First-principles data

When MgCdSi₂As₂P₂ in P1 is calculated with r²SCAN, the net magnetization is 0.0 Bohr magnetons per atom.
We ran r²SCAN+rVV10 on FeAlO2(OH)2 in Pmn21 and found that its net magnetization is 0.0 Bohr magnetons per atom.
When LiSrAlSb₂ in P3m1 is calculated with r²SCAN, the net magnetization is 0.0 Bohr magnetons per atom.
When Tm2Au2In in P42/mnm is calculated with GGA-PBEsol (remark: 4f moments left out), the net magnetization is 0.0 Bohr magnetons per atom.
When YNiBi in P42/mmc is calculated with r²SCAN, the net magnetization is 0.0 Bohr magnetons per atom.
We ran r²SCAN on SiO(SO₃) in P2₁/c and found that its net magnetization is 0.0 Bohr magnetons per atom.
We ran r²SCAN+rVV10 on PdSeS in Cc and found that its net magnetization is 0.0 Bohr magnetons per atom.
We ran LDA on LaSn₃ in R-3m and found that its net magnetization is 0.0 Bohr magnetons per atom.